formula	space group	functional	result
SiNCl	Pca21	r2SCAN+rVV10	band gap pressure coefficient -67.5 meV/GPa; calculated bandgap volume deformation potential αV 1.84 eV; incompressibility K 27.2 GPa
LiZnPS4	I-4	r²SCAN	band gap pressure coefficient -43.1 meV/GPa; calculated bandgap volume deformation potential αV 1.44 eV; incompressibility K 33.4 GPa
cubic SrTcO3	-	r²SCAN	band gap pressure coefficient -9.5 meV/GPa; calculated bandgap volume deformation potential αV 1.81 eV; calculated volume deformation potential of the minimum direct band gap -2.96 eV; normalized volume derivative of the magnetic moment, (V/M)(dM/dV) 0.57; incompressibility K 191 GPa
In2Te2Se	Cc	r2SCAN+rVV10	band gap pressure coefficient -20.4 meV/GPa; calculated bandgap volume deformation potential αV 0.48 eV; calculated volume deformation potential of the minimum direct band gap 0.48 eV; incompressibility K 23.5 GPa
GdNiBi	F-43m	r²SCAN	band gap pressure coefficient 3.9 meV/GPa; calculated bandgap volume deformation potential αV -0.33 eV; calculated volume deformation potential of the minimum direct band gap -7.16 eV; normalized volume derivative of the magnetic moment, (V/M)(dM/dV) 0.07; incompressibility K 85.4 GPa
SrAl2Te4	I422	r2SCAN+rVV10	band gap pressure coefficient -53.5 meV/GPa; calculated bandgap volume deformation potential αV 1.52 eV; calculated volume deformation potential of the minimum direct band gap 0.12 eV; incompressibility K 28.5 GPa
MgIn2F4	C2/c	r²SCAN	band gap pressure coefficient -147 meV/GPa; calculated bandgap volume deformation potential αV 3.18 eV; calculated volume deformation potential of the minimum direct band gap 3.93 eV; incompressibility K 21.7 GPa
Ni3GeS4	C2	r²SCAN	band gap pressure coefficient -36.1 meV/GPa; calculated bandgap volume deformation potential αV 2.98 eV; calculated volume deformation potential of the minimum direct band gap 1.73 eV; normalized volume derivative of the magnetic moment, (V/M)(dM/dV) 1.07; incompressibility K 82.6 GPa
C9H13FN6O3	P-1	r2SCAN+rVV10	band gap pressure coefficient -20.5 meV/GPa; calculated bandgap volume deformation potential αV 0.31 eV; calculated volume deformation potential of the minimum direct band gap 0.48 eV; incompressibility K 15.3 GPa
Ba2AgNi3F12	C2/m	r2SCAN+U	band gap pressure coefficient -136 meV/GPa; calculated bandgap volume deformation potential αV 6.36 eV; normalized volume derivative of the magnetic moment, (V/M)(dM/dV) 0.04; incompressibility K 46.8 GPa
Bi6ZrO8(PO4)2	C2	r²SCAN	band gap pressure coefficient -12.2 meV/GPa; calculated bandgap volume deformation potential αV 0.72 eV; calculated volume deformation potential of the minimum direct band gap 0.72 eV; incompressibility K 58.6 GPa
Bi2Ti4O11	C2/m	r²SCAN	band gap pressure coefficient 4.7 meV/GPa; calculated bandgap volume deformation potential αV -0.66 eV; calculated volume deformation potential of the minimum direct band gap -0.69 eV; incompressibility K 140 GPa